Computed values

EuGe2-type BaSi₂(112̄0) slab, 6.1 Å thick film by RPBE (remark: doubtful: it includes the strain energy of another functional's geometry) → surface energy 0.4 J/m²
MoWSi4 (space group P4/nmm), (100) surface, 6.4 Å film by PET-MAD-S 1.6 (machine-learned potential) → surface energy 2.9 J/m²